GGA-PBEsol gives Co2WSi2 in I4/mmm an elastic constant C33 of 390.9 GPa, an elastic constant C44 of 72.95 GPa, a Poisson's ratio (Voigt–Reuss–Hill average) of 0.337, a polycrystalline longitudinal sound velocity of 6.070 km/s, a transverse sound velocity v_t of the polycrystalline aggregate of 3.007 km/s and a Debye temperature (elastic) of 437.9 K.
HISS+SOC predicts that Pb₂HgS₃ (010) in C2/m (14.8 Å film) has a VBM depth below vacuum of 5.65 eV.
r²SCAN+D3(BJ) gives Y2SSe2 in R3m (remark: doubtful) a CBM effective mass of 0.72 m0.
PBEsol+D3(BJ) predicts that ordered In₀.₅Ga₀.₅As₀.₅Sb₀.₅ (110) in P222₁ (4.3 Å film) (remark: doubtful: it includes the strain energy of another functional's geometry) has a specific surface energy of 0.66 J m-2.